First-principles data

Task: estimate the SCAN result for Pb3HgTe4 (space group P4/mmm) (at 6 GPa) (remark: doubtful).
Answer: real part of the complex refractive index at 589 nm 4.048

Q: What does GGA-PBEsol give for monoclinic InB3NP3 (space group No. 6) (remark: doubtful)?
A: The real part of the complex refractive index at 589 nm is 3.299 and the imaginary refractive index (589 nm) is 1.495.

Task: estimate the r2SCAN meta-GGA result for tetragonal Cu3Au (space group No. 129) (remark: doubtful: two programs disagree under PBEsol).
Answer: real part of the complex refractive index at 589 nm 1.189 and real part of the complex refractive index at 193 nm 1.240

Task: estimate the TASK result for cubic Ga4SbBi3 (space group No. 215) (remark: doubtful).
Answer: real part of the complex refractive index at 589 nm 3.437

Task: estimate the GGA-PBEsol result for orthorhombic V2NbC (space group No. 63).
Answer: real part of the complex refractive index at 589 nm 3.901, real part of the complex refractive index at 193 nm 1.670 and imaginary refractive index (193 nm) 2.446

Q: What does r2SCAN meta-GGA give for rhombohedral AgYO3 (space group No. 167)?
A: The real part of the complex refractive index at 589 nm is 1.576, the real part of the complex refractive index at 193 nm is 2.319 and the imaginary refractive index (193 nm) is 0.805.

Task: estimate the r2SCAN meta-GGA result for Zr2WSi2 (space group P4/mbm) (+2.4% biaxial strain in the (001) plane) (remark: doubtful).
Answer: real part of the complex refractive index at 589 nm 3.526

Q: What does r2SCAN meta-GGA give for orthorhombic Au3Ge (space group No. 59) (remark: doubtful)?
A: The real part of the complex refractive index at 589 nm is 2.870.

Q: What does GGA-PBEsol give for NiPt3Si8 (space group Pm-3m) (+2.4% biaxial strain in the (110) plane, other dimensions held) (remark: doubtful)?
A: The real part of the complex refractive index at 589 nm is 3.693 and the imaginary refractive index (589 nm) is 2.207.

Task: estimate the TASK result for orthorhombic Pt2Se3 (space group No. 63) (remark: doubtful).
Answer: real part of the complex refractive index at 589 nm 3.043

Q: What does r2SCAN meta-GGA give for Ta4FeP (space group P4/mcc) (+2.4% biaxial strain in the (001) plane) (remark: doubtful: two programs disagree under PBEsol)?
A: The real part of the complex refractive index at 589 nm is 4.531, the imaginary refractive index (589 nm) is 3.144 and the imaginary refractive index (193 nm) is 2.633.

Q: What does HSE06 hybrid DFT give for rhombohedral Fe3TiHfAs2 (space group No. 160) (remark: doubtful: two programs disagree under PBEsol)?
A: The real part of the complex refractive index at 589 nm is 5.577, the imaginary refractive index (589 nm) is 0.433 and the imaginary refractive index (193 nm) is 2.366.

Task: estimate the GGA-PBEsol result for infinite-layer FeCaO2 (space group No. 123).
Answer: real part of the complex refractive index at 589 nm 0.842 and real part of the complex refractive index at 193 nm 1.953

Q: What does GGA-PBEsol give for Ta3W2Mo3 (space group Pmmm) (remark: doubtful: two programs disagree under PBEsol)?
A: The real part of the complex refractive index at 589 nm is 2.996, the imaginary refractive index (589 nm) is 3.113 and the imaginary refractive index (193 nm) is 3.031.

Task: estimate the B3LYP result for tetragonal HgPb4SeTe4 (space group No. 139) (remark: doubtful).
Answer: real part of the complex refractive index at 589 nm 5.873

Task: estimate the GGA-PBEsol result for hexagonal Ni3W (space group No. 194) (remark: doubtful: two programs disagree under PBEsol).
Answer: real part of the complex refractive index at 589 nm 5.186

Q: What does GGA-PBEsol give for orthorhombic Cu3Mg (space group No. 59) (remark: doubtful)?
A: The real part of the complex refractive index at 589 nm is 0.892.

Task: estimate the HSE06+D3(BJ) result for HfS2 (space group P-6m2) (remark: doubtful).
Answer: real part of the complex refractive index at 589 nm 3.049 and imaginary refractive index (589 nm) 0.478
In experiments on HfS2 (P-3m1), the refractive index is 2.49.

Task: estimate the GGA-PBEsol result for tetragonal magnesium indium selenide (space group No. 97) (at 4 gigapascals) (remark: doubtful: two programs disagree under PBEsol).
Answer: real part of the complex refractive index at 589 nm 4.271

Q: What does GGA-PBEsol give for cubic molybdenum trichloride (space group No. 221) (at 1.5 gigapascals)?
A: The real part of the complex refractive index at 589 nm is 0.294 and the real part of the complex refractive index at 193 nm is 1.292.

Task: estimate the r2SCAN meta-GGA result for B19 TiPt (space group Pmma) (remark: doubtful: two programs disagree under PBEsol).
Answer: real part of the complex refractive index at 589 nm 3.168

Task: estimate the r2SCAN meta-GGA result for tetragonal Fe2TiSr3O9 (space group No. 123) (uniaxial [110] strain of +1.6%).
Answer: real part of the complex refractive index at 589 nm 2.762 and real part of the complex refractive index at 193 nm 1.361

Task: estimate the HLE17 result for tetragonal GeMg4O5 (space group No. 139).
Answer: real part of the complex refractive index at 589 nm 2.103, imaginary refractive index (589 nm) 0.258, real part of the complex refractive index at 193 nm 2.172 and imaginary refractive index (193 nm) 0.696

Q: What does r2SCAN meta-GGA give for monoclinic MnSc2C2 (space group No. 12)?
A: The real part of the complex refractive index at 589 nm is 2.812, the real part of the complex refractive index at 193 nm is 1.480 and the imaginary refractive index (193 nm) is 1.784.

Q: What does GGA-PBEsol give for tetragonal GaCr2 (space group No. 140) (remark: doubtful)?
A: The real part of the complex refractive index at 589 nm is 4.006 and the imaginary refractive index (589 nm) is 4.019.

Q: What does r2SCAN meta-GGA give for TiNi3 (space group Fm-3m) (remark: doubtful: two programs disagree under PBEsol)?
A: The real part of the complex refractive index at 589 nm is 3.787, the imaginary refractive index (589 nm) is 3.099 and the imaginary refractive index (193 nm) is 1.842.

Q: What does GGA-PBEsol give for tetragonal Au6PdMg (space group No. 139) (remark: doubtful: two programs disagree under PBEsol)?
A: The real part of the complex refractive index at 589 nm is 1.863 and the real part of the complex refractive index at 193 nm is 1.482.

Q: What does r2SCAN meta-GGA give for tetragonal WTi2Zr (space group No. 123) (remark: doubtful: two programs disagree under PBEsol)?
A: The real part of the complex refractive index at 589 nm is 3.087.

Q: What does GGA-PBEsol give for hexagonal titanium diboride (remark: doubtful)?
A: The real part of the complex refractive index at 589 nm is 3.351.

Q: What does GGA-PBEsol give for cubic VCuO3 (space group No. 204) (under biaxial strain of +1.6% in the (111) plane)?
A: The real part of the complex refractive index at 589 nm is 1.684, the real part of the complex refractive index at 193 nm is 1.809 and the imaginary refractive index (193 nm) is 1.093.

Q: What does r2SCAN meta-GGA give for tetragonal V3B2 (space group No. 127) (under biaxial strain of -0.8% in the (001) plane)?
A: The real part of the complex refractive index at 589 nm is 3.574 and the real part of the complex refractive index at 193 nm is 1.980.

Q: What does TM give for GePb5C5Sn (space group Pmm2) (remark: doubtful)?
A: The real part of the complex refractive index at 589 nm is 3.505.